DFT results

MnAl2Te4 in I-42m by HISS -> magnetic moment 0.0 μB/atom
Cu2CoSnSe4 in I-42m by SCAN+rVV10 -> magnetic moment 0.0 μB/atom
Fe3Pt6Mn2Ni in C2/m by HISS (remark: not the ground state; doubtful: the cell isn't fully relaxed) -> magnetic moment 1.8 μB/atom
MnWO4 in P-1 by DFT-r2SCAN (remark: not the ground state; doubtful: two programs disagree under PBEsol) -> magnetic moment 0.8 μB/atom
VTe2 in P-3m1 by r2SCAN+rVV10 -> magnetic moment 0.4 μB/atom
Ta2Ti3N5 in P-6m2 by DFT-r2SCAN -> magnetic moment 0.3 μB/atom
CoAu5 in Cmmm by DFT-PBEsol (remark: not the ground state) -> magnetic moment 0.3 μB/atom
NiPtO3 in R-3 by DFT-PBEsol -> magnetic moment 0.0 μB/atom